First-principles data

DFT (PBEsol) predicts that diiron carbide [Pnnm, No. 58] (FM) has a ΔHf of -0.02 eV per atom. When Fe2C (phase not stated) is measured, the formation enthalpy is 4.93 kcal/mol, or 0.0713 eV/atom (298 K). RPBE gives ZnSnO2 [P4mm] (remark: doubtful) a CBM effective mass of 0.32 mₑ. DFT (PBEsol) predicts that CuTi [P6₃/mmc, No. 194] has a density of states within about 0.2 eV of the Fermi energy of 1.107 states/eV per atom and a mean magnitude of the group velocity on the Fermi surface of 2.878 10⁵ m/s. PBE+D3(BJ) predicts that diantimony trisulfide [R3̄m, No. 166] has an arithmetic mean of the Voigt and Reuss shear moduli of 25.70 GPa, a Young's modulus (Voigt–Reuss–Hill average) of 63.16 GPa, a C11 of 101.7 GPa, a C12 of 28.46 GPa and a C13 of 20.76 GPa. DFT (PBEsol) gives AlInSc₂N₄ [R3̄m, No. 166] ((0001)-plane biaxial strain: +1.2%) a harmonic mean of the directional hole effective masses of 0.643 mₑ, a strain energy per atom of 4.473 meV/atom and a mean in-plane stress (negative in compression) of 5.628 GPa. DFT (PBE) predicts that TaNb3CP3 [R3m] has a calculated band gap of 0.00 eV. rev-vdW-DF2 predicts that Hf₂Si₄C₅ [R3̄m, No. 166] has a density of states within about 0.4 eV of the Fermi energy of 0.194 states/eV per atom. MACE-MPA-0 (machine-learned potential) predicts that GeSi13 [Cm] (-4.5% biaxial strain in the (001) plane) has a strain energy per atom of 40.27 meV/atom and a mean in-plane stress (negative in compression) of -7.042 GPa. PET-OMAD-S (machine-learned potential) gives titanium monosilicide [Cmmm, No. 65] ((001)-plane biaxial strain: -1.5%) a mean atomic volume of 13.8 A^3/atom. PET-OMAD-S+D3(BJ) (machine-learned potential) gives HfZrS2Se2 [P-3m1] (+2% biaxial strain in the (0001) plane, other dimensions held) a minimum optical phonon frequency ω_min at the Γ point (imaginary modes negative) of 30.60 cm⁻¹. DFT-LDA gives Sn₂Si₂CGe₃ [Cmm2, No. 35] a ΔHf of 0.26 eV per atom. DFT (PBE) predicts that BaCaAl8 [Cmmm] has a ΔHf of -0.21 eV per atom. PBE+D3(BJ) predicts that Sb2S2Te [I4/mmm] (at 1.5 GPa) has a mean atomic volume of 24.0 A^3/atom. r2SCAN meta-GGA predicts that RuCuAl4 [P21/m] has a density of states within about 0.4 eV of the Fermi energy of 0.386 states/eV per atom. DFT (PBE) predicts that V₂Te₃ [R3̄, No. 148] ((0001)-plane biaxial strain: +2%) has a magnetic moment per atom of 0.81 μ_B/atom. DFT-LDA predicts that SnPbCsCl₅ [Fmmm, No. 69] has a B0 of 25 GPa. DFT (PBE) gives CsCl-type AlIr a mean magnitude of the group velocity on the Fermi surface of 4.387 10⁵ m/s, an arithmetic mean of the Voigt and Reuss shear moduli of 94.50 GPa, a Young's modulus (Voigt–Reuss–Hill average) of 250.3 GPa, a C11 of 310.9 GPa, a C44 of 135.4 GPa and an isotropic Poisson ratio (VRH) of 0.324. DFT (PBEsol) predicts that GeSi2O6 [C2] (+2.4% biaxial strain in the (001) plane) has a longest Ge bond length in the first coordination shell of 1.742 Å and an out-of-plane strain normal to (001) of -0.769 %. DFT (PBE) predicts that AlYLa₂O₆ [P3m1, No. 156] (remark: doubtful) has a harmonic mean of the directional hole effective masses of 4.913 mₑ. optB88-vdW gives Ni₂Lu Laves phase [Fd3̄m, No. 227] a density of states within about 0.2 eV of the Fermi energy of 0.639 states/eV per atom. SevenNet-l3i5 (machine-learned potential) predicts that SnSi₂Ge₃ [P3m1, No. 156] (uniaxially strained by -1% along [0001]) has a strain energy per atom of 0.655 meV/atom and a σ (uniaxial, tension positive) of -0.875 GPa. DFT (PBEsol) predicts that Ga₂InP₃ [Imm2, No. 44] has a lattice parameter along the a axis of 3.936 Å, a unit cell dimension b of 11.83 Å, a c-axis lattice parameter of 5.596 Å, a density ρ of 4.425 g/cc and an avg. NN distance rNN of 2.381 Å. DFT-LDA predicts that GaVGe2 [R3m] (at 2 GPa) has a mean atomic volume of 15.6 A^3/atom. PW91 predicts that Al₅Cu₃Co [P2/m, No. 10] (pressurized to 4 GPa) (remark: doubtful) has a maximum local spin moment of 0.217 μ_B.